First-principles data

## CH₃CH₂OH(ads) → CH₃CH₂O(ads) + H(ads) on Ru(0001) with 1.3 nm⁻² of preadsorbed hexafluoroacetylacetonate, 1.59 nm² cell, hfac: hexafluoroacetylacetonate
rev-vdW-DF2 results
remark: not checked against measurements
reaction energy for separately adsorbed reactants and products: -0.46 eV

## beta-Si₃N₄, O_N–Al_Si center, at the N site with 3 Si neighbors (average distance 1.73 Å), spin moment 1 μB in the -1 charge state and 0 μB in the -2 charge state
DFT (r2SCAN) results
remark: one charge is never the lowest (negative U); the pair isn't bound at some charges; such values missed their lab check
photoluminescence linewidth at 0 K for recombination of a valence-band hole with the defect in charge state -2: 0.62 eV

## the reaction N(CH3)3* → CH3N(CH2)CH3* + H* on Al-terminated Ni2Al3(10-11)
optB88-vdW//rev-vdW-DF2 results
remark: not checked against measurements
reaction energy for separately adsorbed reactants and products: -0.64 eV

## amorphous In-Zn oxide (In:Zn = 2:1), O atom (bonded to 1 In and 2 Zn; to 2 In and 2 Zn without the defect; 2.59 Å from the defect) at an O vacancy (charge +2; the missing O was bonded to 3 In and 1 Zn; nearest metals In at 2.3 Å, Zn at 2.4 Å, In at 2.7 Å, In at 2.8 Å and In at 3.0 Å)
HSE06 on r²SCAN geometries results
remark: such values missed their lab check; a learned potential made the glass; includes a lasting rearrangement of the glass
¹⁷O C_Q: 3.71 MHz

## α-GeSe, point defect Agᵢ, chemical potentials referenced to the elemental phases
rev-vdW-DF2 with HSE06 band edges results
remark: a lower state may be missing; not checked against measurements
formation energy (E_F = E_g/2): 1.23 eV
energetically most favorable charge state, Fermi level halfway between VBM and CBM: 1 e

## non-crystalline In–Ga–Zn oxide with [In]:[Ga]:[Zn] = 5:1:3, O atom (neighbours Ga at 1.87 Å (which has 4 O), Zn at 1.96 Å (4 O), Zn at 2.04 Å (5 O), Zn at 2.08 Å (4 O)), pristine, quenched model 5, 1 eV broadening, energies calibrated against the measured ZnO peak
r²SCAN with half a core hole results
remark: not checked against measurements; a learned potential made the glass
absolute height of the 1st of 2 peaks in the oxygen K-edge absorption spectrum: 1.56 Mb
peak absorption cross section at the oxygen K edge (2nd peak out of 2): 0.52 Mb

## monoclinic ZrO2 (P21/c), N on O's site next to N on O's site, charge +3, spin 1/2, on the O site with 3 Zr at a mean 2.09 Å and the O site with 3 Zr at a mean 2.09 Å, about C1 symmetry, nucleus: Zr with 5 O at 2.01 to 2.13 Å and 2 N at 2.30 to 2.36 Å, 2.3 Å from the atom with the most spin
hybrid DFT (HSE06) results
f-electron spin density integrated over the atomic PAW sphere: 0.002 electrons

## Ru at the coincidence-lattice interface between Rh(111) and Si-terminated 3C-SiC(111), solute at its lowest-energy site, one per 0.75 nm², with SiC strained 0.7% and 0.7% to fit a 4:3 surface-cell match at 30° rotation
DFT (r2SCAN) results
remark: an idealized interface, with no sites tried inside the SiC
r_min(Ru–Rh) measured from the solute: 2.64 Å
Ru solute charge from Bader analysis: 0.25 e
local magnetic moment of the Ru solute from Hirshfeld analysis: 0.00 μB
Voronoi cell volume of the Ru solute: 13.6 Å3